| Compound | Symmetry | System | Theory | Remark | Result |
|---|---|---|---|---|---|
| Rh4CoNiO8 | F-43m, No. 216 | - | DFT-r2SCAN | the magnetic order is undecided | net spin moment 0.07 μB per atom |
| W2V2O11 | P-1, No. 2 | no spin | r2SCAN+U+rVV10 | - | E_f -2.21 eV per atom |
| Zr2ScAs | P4_2/n, No. 86 | - | DFT-r2SCAN | - | net spin moment 0.00 μB per atom |
| Ga3PtRu2(010) | Cmmm, No. 65 | - | DFT-r2SCAN | - | surface energy γ 1.77 J/m2 |
| Sc3CsO5 | Cmcm, No. 63 | - | DFT-r2SCAN | - | weighted surface energy of the Wulff shape 0.47 J/m2; surface area fraction of the dominant form on the equilibrium crystal shape 62 %; flatness of the Wulff polyhedron 3.16; elongation of the equilibrium crystal habit 1.71; sphericity of the Wulff shape 0.65; formation energy of a 5 nm nanoparticle -3.329 eV per atom |
| Ba7CaO8 | Fm-3m | - | DFT-r2SCAN | - | E_f -2.76 eV per atom |
| Co3Ca2O8 | R-3m, No. 166 | - | r2SCAN+U | - | surface oxygen vacancy formation energy 1.10 eV |
| W4TiC5 | P6_3/mmc, No. 194 | - | DFT-r2SCAN | - | bulk elastic modulus 375 GPa |